Simulation summary

Compound  Symmetry  System  Method  Remark  Result
CoAu5  P4/mmm  (101) surface, film 11.1 angstroms in thickness  HSE12s  -  work function φ 4.9 eV
Pt9InSn2  P4/mmm  neutral Sn monovacancy, 24-atom simulation cell  HSE06  -  density of electronic states g(E) within roughly 0.4 eV on either side of the Fermi level 0.533 states/eV per atom
BaMnPtO6  P312  neutral Ba monovacancy, 54-atom host supercell, chemical potentials taken from the elemental phases  r2SCAN+rVV10  -  defect formation energy 10.6 eV
Hf3VSe6Te2  Pm  2D sheet, 1-layer slab  HSE06+D3(BJ)  -  total magnetic moment per atom 0.1 μB per atom
Pb2Ta15O32  R-3  -  r2SCAN  -  cell volume per atom 13 Å³ per atom
Lu3ScGe4  Cm  -  r2SCAN  -  density of electronic states g(E) within roughly 0.4 eV on either side of the Fermi level 0.422 states/eV per atom; shear modulus (VRH average) 61.25 GPa; Young's modulus (Voigt–Reuss–Hill average) 150.5 GPa; mixing enthalpy with respect to Cmcm ScGe and Cmcm LuGe 6.517 meV atom⁻¹; Poisson's ratio (Voigt–Reuss–Hill average) 0.229; polycrystalline longitudinal sound velocity 4.471 km/s
ordered Hf0.75Ti0.25SSe  Cm  -  r2SCAN+D3(BJ)  -  average electron effective mass 0.69 m₀
Pt2ZnSi2  C2/m  (110) surface, 8.2 Å film  HSE06  doubtful: it includes the strain energy of another functional's geometry  specific surface energy 1.4 J m-2
Zr2B  R3m  -  HSE06  -  density of electronic states g(E) within roughly 0.2 eV on either side of the Fermi level 0.446 states/eV per atom
SnGe2STe2  P3m1  neutral antisite Te on the S sublattice, 24-atom host supercell, chemical potentials taken from the elemental phases  PBEsol  -  defect formation energy 0.5 eV
KNO2  P21/c  (001) surface, 16.8 Å film  HSE12s  -  theoretical Eg^dir 5.001 eV
Mg2ScTi3S8  R-3m  neutral antisite Sc on the Ti sublattice, 28-atom host supercell, chemical potentials taken from the elemental phases  PBEsol  -  defect formation energy -1.3 eV